Calculated properties

calcium manganese silicide CaMn2Si2 (space group I4/mmm)
functional: r2SCAN
mean net atomic charge of Ca from Bader analysis: 1.39 e
mean net atomic charge of Mn from Bader analysis: 0.37 e
mean net atomic charge of Si from Bader analysis: -1.07 e

intermetallic Sc3Zn4Sn2 (space group C2/m)
functional: r2SCAN
mean net atomic charge of Sc from Bader analysis: 1.44 e
mean net atomic charge of Zn from Bader analysis: -0.51 e
mean net atomic charge of Sn from Bader analysis: -1.13 e

sodium technetium bromide NaTc12Br25 (space group P-1)
functional: r2SCAN+rVV10
mean net atomic charge of Na from Bader analysis: 0.89 e
mean net atomic charge of Tc from Bader analysis: 0.75 e
mean net atomic charge of Br from Bader analysis: -0.40 e

intermetallic CaRh2Ga2 (space group P4/mbm)
functional: r2SCAN
mean net atomic charge of Ca from Bader analysis: 1.29 e
mean net atomic charge of Rh from Bader analysis: -0.93 e
mean net atomic charge of Ga from Bader analysis: 0.29 e

CsAcW2O7 (space group P4/mmm)
functional: r2SCAN+U
mean net atomic charge of Cs from Bader analysis: 0.91 e
mean net atomic charge of Ac from Bader analysis: 2.30 e
mean net atomic charge of W from Bader analysis: 2.83 e
mean net atomic charge of O from Bader analysis: -1.27 e

rhodium titanium telluride RhTi2Te4 (space group C2/m)
functional: r2SCAN
mean net atomic charge of Rh from Bader analysis: -0.15 e
mean net atomic charge of Ti from Bader analysis: 1.39 e
mean net atomic charge of Te from Bader analysis: -0.66 e

intermetallic LaMg2Ag2Sn2 (space group R-3m)
functional: r2SCAN
mean net atomic charge of La from Bader analysis: 1.43 e
mean net atomic charge of Mg from Bader analysis: 1.53 e
mean net atomic charge of Ag from Bader analysis: -1.07 e
mean net atomic charge of Sn from Bader analysis: -1.18 e

C20H28AuS6 (space group P-1)
functional: r2SCAN+rVV10
mean net atomic charge of Au from Bader analysis: 0.42 e
mean net atomic charge of C from Bader analysis: -0.06 e
mean net atomic charge of H from Bader analysis: 0.01 e
mean net atomic charge of S from Bader analysis: 0.09 e